With DFT (r2SCAN), we obtain for β-SrSi2 a density of states within about 0.2 eV of the Fermi level of 0.285 states/eV per atom, a Drude plasma energy (mean over directions) of 3.568 eV, a Drude plasma energy (in the basal plane) of 3.895 eV, a resistivity times mean free path, ρλ (mean over directions) of 25.58 10⁻¹⁶ Ω m², a resistivity times mean free path, ρλ (in the basal plane) of 21.97 10⁻¹⁶ Ω m² and a resistivity times mean free path, ρλ (along c) of 38.11 10⁻¹⁶ Ω m².
Calculations on Cu3AgIn (space group Cm, No. 8) with DFT (PBEsol) yield a lowest optical phonon at the zone centre (negative if imaginary) of 92.92 cm⁻¹.
With DFT (r2SCAN), we obtain for MgZn2WAs4 (space group I-42m, No. 121) (remark: without LO-TO splitting) a top optical phonon of 272 cm-1.
With DFT (PBEsol), we obtain for Cd2Br3Cl3 (space group C2) (at 1 GPa) (remark: doubtful) a lattice constant b of 6.373 Å.